D022 MoNi3, neutral vacancy on the Ni sublattice (VNi) (site 1 of 2), 36-atom cell, Mo-rich | HSE (remark: doubtful: it includes the strain energy of another functional's geometry) | E_form: 1.78 eV
WSTe, neutral W vacancy (12-fold site) in a sheet, 36-atom cell, from the pure elements | DFT-LDA (remark: doubtful: it includes the strain energy of another functional's geometry) | E_form: 4.17 eV
vanadium(IV) selenide (VSe2) (No. 194), neutral vacancy on the vanadium sublattice (v_V) (site 1 of 2), 36-atom cell, V-rich | rVV10 | E_form: 3.29 eV
Ca2RhGeSn (No. 12), neutral vacancy on the Ca sublattice (VCa) (6-fold site), 30-atom cell, from the pure elements | GGA-PBEsol | E_form: 2.53 eV